Simulation summary

| Crystal | Symmetry | System | Method | Remark | Result |
|---|---|---|---|---|---|
| (110)-oriented NaPb surface | P4/mmm, No. 123 | thickness t = 9.5 Å | GGA-PBE | - | density of states within about 0.2 eV of the Fermi level 0.617 states/eV per atom |
| (10-10)-oriented Mg5In surface | P-62m, No. 189 | thickness t = 9.6 Å | GGA-PBE | doubtful | density of states within about 0.2 eV of the Fermi level 0.452 states/eV per atom |
| (111)-oriented fcc Co surface | - | thickness t = 6.1 Å | GGA-PBE | - | density of states within about 0.2 eV of the Fermi level 1.266 states/eV per atom; spin polarisation near the Fermi level -77.31 %; largest spin moment on one atom 1.826 μB |
| Ti | - | (0001) film, roughly 9 angstroms thick | WC | - | density of states within about 0.2 eV of the Fermi level 1.673 states/eV per atom |
| ScAgGe | P-62m, No. 189 | - | rev-vdW-DF2 | - | density of states within about 0.2 eV of the Fermi level 0.192 states/eV per atom |
| (001)-oriented alpha-Sr2VO4 surface | - | thickness t = 18.8 Å | GGA-PBEsol | - | density of states within about 0.2 eV of the Fermi level 0.346 states/eV per atom; spin polarisation near the Fermi level 82.81 %; largest spin moment on one atom 0.729 μB |
| HfTa2Ge2Si4 | C222 | (001) surface, 6.7 Å film | GGA-PBEsol | - | density of states within about 0.2 eV of the Fermi level 0.870 states/eV per atom |
| (001)-oriented TiGeSi surface | C2/c, No. 15 | thickness t = 8.7 Å | GGA-PBE | - | density of states within about 0.2 eV of the Fermi level 0.771 states/eV per atom |
| rammelsbergite (NiAs2) | - | (100) facet, thickness t = 7.0 Å | DFT-LDA | doubtful | density of states within about 0.2 eV of the Fermi level 0.520 states/eV per atom |
| (110)-oriented beta1-NiZn surface | - | thickness t = 5.8 Å | WC | - | density of states within about 0.2 eV of the Fermi level 0.458 states/eV per atom |
| (10-10)-oriented ordered Zr0.5Ti0.5N surface | R-3m, No. 166 | thickness t = 4.5 Å | GGA-PBEsol | - | density of states within about 0.2 eV of the Fermi level 0.469 states/eV per atom |
| (100)-oriented C54 TiSi2 surface | - | thickness t = 3.6 Å | WC | - | density of states within about 0.2 eV of the Fermi level 0.638 states/eV per atom |
| (010)-oriented NbPt2 surface | Immm, No. 71 | thickness t = 9.9 Å | GGA-PBE | - | density of states within about 0.2 eV of the Fermi level 0.861 states/eV per atom |
| Mo | - | (111) film, thickness ~8 Å, Nb replacing the outermost Mo atoms | AM05 | - | density of states within about 0.2 eV of the Fermi level 0.825 states/eV per atom |
| TaSi2 | - | (0001) film, thickness ~11 Å, Mo replacing the outermost Ta atoms | GGA-PBE | - | density of states within about 0.2 eV of the Fermi level 0.574 states/eV per atom |
| TiNbGe4 | F222 | (110) surface, 6.5 Å film | r²SCAN | - | density of states within about 0.2 eV of the Fermi level 0.447 states/eV per atom |